First-principles data

| Formula | Space group | Case | Functional | Result |
|---|---|---|---|---|
| MgCdSSe | Pm | (010) surface, 14.6 Å film | HSE12 | calculated smallest direct gap 3.303 eV |
| Sc<sub>4</sub>PtIn<sub>3</sub> | P4/mmm, tetragonal | neutral In<sub>Pt</sub>, 32-atom supercell | TM | density of states within about 0.4 eV of the Fermi level 0.830 states/eV per atom |